First-principles data

Q: What does LDA give for SbAsP6 (R3, no. 146) (remark: doubtful: it includes the strain energy of another functional's geometry)?
A: The ΔE_mix vs. R3 AsP3 and R3 SbP3 is 9.708 meV/atom.